r²SCAN gives AlB2-type HfB$_{2}$ a superconducting temperature at other mu star (0.10) of 0.00 K and a superconducting temperature at other mu star (0.16) of 0.00 K.